Calculated properties

* CaBr2, two-dimensional (2D) nanosheet: PBE+D3(BJ) ionisation energy 7.9 eV
* cotunnite-type CaF2, indium substituting for calcium, 1 of 8 replaced: HSE06@PBE theoretical highest occupied to lowest unoccupied eigenvalue gap 1.193 eV, net μ_spin per cell 0.993 Bohr magnetons, maximum local spin moment 0.334 Bohr magnetons
* ordered Cd0.75Zn0.25Se0.5Te0.5 in Cm: PET-OMat-S (machine-learned potential) formation enthalpy -0.5 eV per atom
* HfGe2 in Cmcm, (001) surface, 5.6 Å film: DFT-PBE (remark: doubtful: it includes the strain energy of another functional's geometry) surface formation energy 1.2 J/m^2
* TaWMo2N4 in P3m1, neutral nitrogen vacancy (next to 1 Mo and 3 Ta), 32-atom supercell, referenced to the pure elements: DFT-PBEsol E_f 1.9 eV
* Ga2NAs in P-4m2, neutral Ga-on-As antisite, 32-atom cell, from the pure elements: DFT-PBE (remark: doubtful) E_f 1.1 eV
* CsCl-type CoFe, neutral cobalt vacancy, 32-site supercell, μ_Co at the Co-rich limit: SevenNet-l3i5 (machine-learned potential) E_f 1.2 eV
* ordered Ta0.5Nb0.5Cl4 in C2: MACE-MPA-0+D3(BJ) (machine-learned potential) modulus of rigidity (Hill average) 8.23 GPa, E_Hill 20.67 GPa, highest Gamma-point phonon wavenumber of the calculated cell 376.5 1/cm, alloy formation enthalpy from the C2/m parent compounds NbCl4 and TaCl4 -2.347 meV atom⁻¹
* CuAlTe2 in I-42d, (110) face, slab thickness = 10.8 Å: RPBE (remark: doubtful: it includes the strain energy of another functional's geometry) surface formation energy 0.2 J/m^2
* Ba2LaTaO6 in C2/m: DFT-PBEsol lattice parameter a 10.44 Å, b-axis lattice constant 6.046 Å, length of lattice vector c 6.132 Å, ρ 7.237 g/cm^3, average nearest-neighbor distance 2.169 Å, conventional unit-cell parameter β 125.1 degrees
* AlCu in P6_3/mmc, gold substituting for copper, doped with 12.5% gold: DFT-r2SCAN density of electronic states g(E) within roughly 0.4 eV on either side of the Fermi level 0.218 states/eV per atom
* cubic Hf3N4 in I-43d, neutral nitrogen self-interstitial, 28-site supercell, μ_N at the N-rich limit: r2SCAN+rVV10 (remark: doubtful: it includes the strain energy of another functional's geometry) E_f 4.1 eV
* ScGaZnO4 in R3m, Cd substituting for Sc, 1 in 4: DFT (LDA) (remark: doubtful: it includes the strain energy of another functional's geometry) substitutional energy 8.2 eV
* FeAl2B6 in C2/m, neutral B vacancy (site 1 of 3), 27-atom cell, from the pure elements: optB88-vdW (remark: doubtful: it includes the strain energy of another functional's geometry) E_f 1.8 eV
* CoAl2 in I4/mmm, (001) face, slab thickness = 4.1 Å: DFT-r2SCAN vacuum work function 3.8 eV
* chalcopyrite Ga2PAs in I-42d, (110) surface, 5.9 Å film: DFT-PBEsol conduction band minimum below the vacuum level 5.0 eV
* MoCoNiCu in I-4m2, (100) face, slab thickness = 7.2 Å: EAM (force field) surface formation energy 1.8 J/m^2
* Ge2BiSbTe5 in Cm, (010) face, slab thickness = 6.1 Å: WC conduction band minimum below the vacuum level 3.6 eV
* ordered Ge0.5Si0.5O2 in Cmmm, neutral germanium vacancy, supercell of 24 atoms: DFT-PBE (remark: doubtful: the moment doesn't fit the electron count, so bands are partly filled on this k-mesh) net μ_spin per cell 3.44 Bohr magnetons, maximum local spin moment 0.527 Bohr magnetons
* HfZrGeSiO8 in I-4: MACE-MPA-0+D3(BJ) (machine-learned potential) modulus of rigidity (Hill average) 94.55 GPa, E_Hill 248.8 GPa, elastic stiffness c11 397.0 GPa, elastic stiffness c12 163.5 GPa, elastic stiffness c13 149.3 GPa, elastic stiffness c33 321.9 GPa
* ZrTiSi4 in Pmmn, (010) surface, 7.2 Å film: DFT-PBEsol theoretical bandgap energy 0.0 eV
* ordered HfTe1.75Se0.25, two-dimensional (2D) nanosheet: MACE-MPA-0 (machine-learned potential) formation enthalpy -0.9 eV per atom
* SrInAl2Sb in P3m1: DFT-PBEsol volume per atom 28 Å³/atom
* ordered WS0.5Se1.5 in P2/m, two-dimensional (2D) nanosheet, 2L: PBE+D3(BJ) ionisation energy 5.2 eV